At the rVV10 level, trigonal Mg8SeTe7 (space group P3m1, #156) shows a theoretical band gap of 1.93 eV. According to PET-MAD-S 1.6 (machine-learned potential), V4C2AsSe (space group P-6m2) has a bulk modulus of 182 GPa. At the r²SCAN+SOC level, Pd9Mg2Zn (space group P-3m1) shows an electronic DOS in a window of about ±0.4 eV centered on the Fermi energy of 0.799 states/eV per atom and a ΔH_mix relative to Pd3Zn (Pm-3m) and Pd3Mg (Pm-3m) of 1.760 meV atom⁻¹. According to PBEsol, trigonal CsSnSb (space group P3m1, #156) has a Debye temperature (elastic) of 149.5 K. At the EAM (force field) level, rhombohedral TiMo4 (space group R-3m, #166) shows a mean atomic volume of 16.0 A^3/atom. According to r2SCAN, monoclinic Mg4TaNbN6 (space group C2, #5) has a mean atomic volume of 10.4 A^3/atom. At the MACE-MPA-0 (machine-learned potential) level, AgCNS (space group Pnnm) (-0.75% biaxial strain in the (001) plane) shows an E(ε) − E(0) of 0.245 meV atom⁻¹ and an average of the two in-plane principal stresses (tension taken as positive) of -0.251 GPa. According to MS0, tetragonal VNi2Ga (space group P4/mmm, #123) has an electronic DOS in a window of about ±0.2 eV centered on the Fermi energy of 0.910 states/eV per atom and a mean Fermi velocity ⟨vF⟩ of 3.116 10⁵ m/s. At the HSE06 level, tetragonal LaRh2Si2C (space group I4/mmm, #139) shows a softest optical mode frequency at q = 0 (negative if unstable) of 100.5 cm^-1. At the HSE06 level, orthorhombic CsCuSe (space group Cmcm, #63) (remark: without LO-TO splitting) shows a maximum zone-center phonon frequency (no LO-TO splitting) of 325 cm^-1. According to r²SCAN+SOC, Mn2GaC MAX phase has a magnetic moment per atom of 1.22 μ_B/atom. According to r2SCAN, trigonal BaRaPd2O6 (space group P3m1, #156) has a formation enthalpy of -1.63 eV/atom.